Computed values

r2SCAN gives Ni₆MnBi (R3̄m) (2 + 2 superlattice) a total magnetic moment per atom of 0.8 μB per atom.
PBEsol gives Ga₄Se₄TeS (Pmm2) (2 + 2 superlattice) a transverse elastic wave velocity in the polycrystal of 1.838 km s⁻¹ and an elastic Debye temperature θD of 200.5 K.
PBEsol gives HfRhPdAg (Pmmm) a mean atomic volume of 16 Å³/atom.
r2SCAN predicts that Pt₂SnGeO₂ (Pc) (1 + 1 superlattice) has a mean atomic volume of 15 Å³/atom.
r²SCAN+D3(BJ) gives 1T-NbTe₂ a density of electronic states g(E) within roughly 0.4 eV on either side of the Fermi level of 0.569 states/eV per atom.
r2SCAN predicts that ordered Cr₂As₀.₅P₀.₅ (P4/nmm) (2 + 2 superlattice) (remark: not the ground state; doubtful) has a K0 of 86 GPa.
PET-OMat-S (machine-learned potential) predicts that Nb₄C₃ (R3̄m) has a mean atomic volume of 13 Å³/atom.
r2SCAN gives Hf2TaNbCr8 (P-4m2) (1 + 1 superlattice) a calculated density of 10.24 g/cm³, a mean nearest-neighbour (NN) spacing of 2.603 Å, a unit-cell edge length a of 4.934 Å, a lattice constant c of 6.970 Å, a mean bond length at the Nb site for 16-fold coordination of 2.926 Å and a mean bond length at the Ta site for 16-fold coordination of 2.921 Å.
SOGGA gives BaMgCoGa₂ (P4/mmm) a mean atomic volume of 21 Å³/atom.
vdW-DF2 gives ZrPtSi2 (Cmcm) a density of electronic states g(E) within roughly 0.4 eV on either side of the Fermi level of 0.253 states/eV per atom.
r2SCAN predicts that CsCl-type VRu has a formation energy of -0.3 eV atom⁻¹.
MS-B86bl gives YRu₃Ni₂ (P6/mmm) (remark: doubtful: it includes the strain energy of another functional's geometry) a formation energy of -0.1 eV atom⁻¹.
MACE-MPA-0 (machine-learned potential) gives CoCu₂Ni₂ (I4mm) a formation energy of 0.0 eV atom⁻¹.
HSE06 gives LaYCd₆ (P4/mmm) (3 + 3 superlattice) a mean atomic volume of 24 Å³/atom.
SOGGA predicts that Sr₃Ca₃Sn₂O (P3m1) (1 + 1 superlattice) has a mean atomic volume of 28 Å³/atom.
SevenNet-0 (machine-learned potential) predicts that ordered NdCd₀.₅Hg₀.₅ (P4/mmm) (1 + 1 superlattice) has a formation energy of -0.4 eV atom⁻¹.
MACE-MPA-0+D3(BJ) (machine-learned potential) gives UAs₂O₆ (C2/m) a GH of 28.26 GPa, a Hill-averaged Young's modulus of 69.00 GPa, a maximum phonon frequency at Γ (simulation cell) of 836.4 cm⁻¹, a polycrystalline Poisson's ratio ν (Hill average) of 0.221, a polycrystalline longitudinal sound velocity of 3.510 km s⁻¹ and a transverse elastic wave velocity in the polycrystal of 2.101 km s⁻¹.
r2SCAN gives IrSnS (P21/c) an electron effective mass m* of 1.52 m_0.
r2SCAN predicts that a sheet of GeP has an electron affinity χ of 4.4 eV.
HSE06 predicts that HfZrNi₂Si₂Ge₂ (Pmm2) (1 + 1 superlattice) has a density of electronic states g(E) within roughly 0.4 eV on either side of the Fermi level of 0.442 states/eV per atom.
LDA gives BaSrFeRuO6 (F-43m) (1 + 1 superlattice) (remark: not the ground state) a total magnetic moment per atom of 0.6 μB per atom.
r2SCAN gives Au₃CuIn (P3m1) a mean atomic volume of 19 Å³/atom.
HSE06+D3 predicts that Ga₄TeSeS₂ (P3m1) (1 + 1 superlattice) (remark: doubtful: the cell isn't fully relaxed) has a computed band gap of 1.2 eV.
HSE06 predicts that LaGaTeSe (Pm) (4 + 4 superlattice) has a 50th-percentile optical transition energy of 3.997 eV.